{"formula": "chalcopyrite cadmium germanium diarsenide", "case": "at a pressure of 1 GPa", "xc": "DFT-r2SCAN", "atomic volume [Å³ per atom]": 24.9}